Simulation summary

Compound  Symmetry  System  Theory  Result
AuCu₃(100)  I4/mmm, No. 139  5.6 Å film  r2SCAN  work function 4.7 eV
GePtSc  Pnma, No. 62  -  WC  calculated band gap 0.0 eV
AlFe₅V₄(110)  P4/mmm, No. 123  6.0 Å film  PBEsol  work function 4.8 eV
Bi₂GeSb₂Te₇  P3̄m1, No. 164  neutral antimony vacancy, 36-atom cell  HSE06  calculated maximum gap around the Fermi energy 0.673 eV; calculated E_LUMO − E_HOMO 0.000 eV
Ga₆Ti₅V(001)  Immm, No. 71  11.7 Å film  PBEsol  surface energy σ 1.6 J m⁻²
Ca₃Cu₈Ga₃  P1̄, No. 2  neutral copper vacancy (next to 3 Ca, 3 Cu and 4 Ga), 28-atom cell  HSE12  electronic DOS in a window of about ±0.4 eV centered on the Fermi energy 0.323 states/eV per atom
Au₄CaPd₂  I4/mmm, No. 139  substitutional cadmium impurity at the palladium site, 1 in 8  r2SCAN+SOC  electronic DOS in a window of about ±0.4 eV centered on the Fermi energy 0.301 states/eV per atom
Ag₂I₄Te  I4/m, No. 87  -  HSEsol  electron band mass 0.62 mₑ